Calculated properties

Bi<sub>3</sub>TaO<sub>7</sub> (C222<sub>1</sub>), substitutional Ti impurity at the Ta site (Ti<sub>Ta</sub>), 1 out of 4 by HSE06 => computed width of the largest electronic gap close to E<sub>F</sub> 3.107 eV, computed HOMO-LUMO gap 0.000 eV
Na<sub>2</sub>TlSbI<sub>6</sub> (R3), neutral vacancy on the Na sublattice (V<sub>Na</sub>) (site 1 of 2), 30-atom simulation cell by HISS => computed width of the largest electronic gap close to E<sub>F</sub> 2.035 eV, computed HOMO-LUMO gap 0.000 eV
filled skutterudite ThRu<sub>4</sub>P<sub>12</sub>, substitutional As impurity at the P site (As<sub>P</sub>), 1 out of 24 by r²SCAN => unit-cell parameter a 8.093 Å, mean dopant–neighbour distance over the 4 closest atoms 2.407 Å, ΔV/V (per-atom volumes) 0.726 %
MgPtPdAg (Pmmm), neutral antisite Pd on the Mg sublattice (Pd<sub>Mg</sub>), 32-atom simulation cell by r²SCAN => average outward displacement of the defect's nearest neighbors -0.003 Å, maximum host-atom displacement Δr<sub>max</sub> 0.026 Å